Task: estimate the PBEsol+DMFT result for a neutral Al vacancy in MnAu2Al (P63/mmc) (32-atom cell).
Answer: largest lasting moment of a d shell in the paramagnet 3.953 μB and largest instantaneous moment of a d shell 4.027 μB

Q: What does PBEsol+DMFT give for chromium gallium carbide MAX phase?
A: The largest lasting moment of a d shell in the paramagnet is 0.339 μB and the largest instantaneous moment of a d shell is 1.935 μB.

Task: estimate the PBEsol+DMFT result for RhNb (Pmma, No. 51).
Answer: largest lasting moment of a d shell in the paramagnet 0.115 μB and largest instantaneous moment of a d shell 1.738 μB

Q: What does PBEsol+DMFT give for MnTl2Cl2Br4 (I4/mmm, No. 139)?
A: The largest lasting moment of a d shell in the paramagnet is 3.334 μB and the largest instantaneous moment of a d shell is 3.541 μB.

Q: What does PBEsol+DMFT give for Ag7Ni (Fmmm, No. 69)?
A: The largest lasting moment of a d shell in the paramagnet is 0.402 μB, the largest instantaneous moment of a d shell is 0.990 μB and the mass enhancement of the quasiparticles is 1.733.

Task: estimate the PBEsol+DMFT result for a neutral Pb vacancy in TiPdPb (F-43m) (24-atom cell).
Answer: largest lasting moment of a d shell in the paramagnet 0.222 μB and largest instantaneous moment of a d shell 1.668 μB

Task: estimate the PBEsol+DMFT result for CoScC2 (P4/nmm, No. 129).
Answer: largest lasting moment of a d shell in the paramagnet 0.085 μB, largest instantaneous moment of a d shell 1.415 μB and mass enhancement of the quasiparticles 1.187

Q: What does PBEsol+DMFT give for substitutional N on the O site (2-fold site) in FeCsS2O8 (P-3, No. 147) (4.17% N) (remark: not the ground state)?
A: The largest lasting moment of a d shell in the paramagnet is 4.734 μB and the largest instantaneous moment of a d shell is 4.758 μB.

Q: What does PBEsol+DMFT give for substitutional Mn on the In site in indium mononitride (InN) (12.5% Mn)?
A: The largest lasting moment of a d shell in the paramagnet is 3.859 μB and the largest instantaneous moment of a d shell is 4.012 μB.

Task: estimate the PBEsol+DMFT result for substitutional Fe on the Mn site in ZnMnIn2F6 (Fm-3m, No. 225) (1 in 4).
Answer: largest lasting moment of a d shell in the paramagnet 4.907 μB and largest instantaneous moment of a d shell 4.917 μB

Task: estimate the PBEsol+DMFT result for Pd substituting for Pt (site 2 of 2) in IrPt4Ni5 (P4/mmm) (25% Pd).
Answer: largest lasting moment of a d shell in the paramagnet 0.391 μB and largest instantaneous moment of a d shell 1.070 μB

Q: What does PBEsol+DMFT give for CoVSrP2 (100) (I-4m2, No. 119) (5.7 Å film)?
A: The largest lasting moment of a d shell in the paramagnet is 2.205 μB and the largest instantaneous moment of a d shell is 2.705 μB.

Q: What does PBEsol+DMFT give for a thin (010)-oriented layer of NiPt5 (about 12 Å thick, with Cu for the outermost Pt)?
A: The largest lasting moment of a d shell in the paramagnet is 0.387 μB, the largest instantaneous moment of a d shell is 1.035 μB and the mass enhancement of the quasiparticles is 1.319.

Task: estimate the PBEsol+DMFT result for substitutional Fe on the Cr site (12-fold site) in Cr5P4 (I4/m, No. 87) (1 in 15).
Answer: largest lasting moment of a d shell in the paramagnet 1.188 μB and largest instantaneous moment of a d shell 2.033 μB

Q: What does PBEsol+DMFT give for A15 trichromium silicide?
A: The largest lasting moment of a d shell in the paramagnet is 0.161 μB and the largest instantaneous moment of a d shell is 1.919 μB.

Q: What does PBEsol+DMFT give for Fe2BaP2O8 (R-3, No. 148)?
A: The largest lasting moment of a d shell in the paramagnet is 3.848 μB and the largest instantaneous moment of a d shell is 3.868 μB.